Calculated properties

Crystal & Symmetry & Method & Average volume per atom [Å^3/atom] \\
\hline
Sb3AsO6 & P21 & GGA-PBE & 19.6 \\
hexagonal TaU2 & No. 191 & r²SCAN & 19.1 \\
V2Cr2AlC3 & P63/mmc & r²SCAN & 10.2 \\
MgFeMo2O8 & P2 & r2SCAN+U & 11.0 \\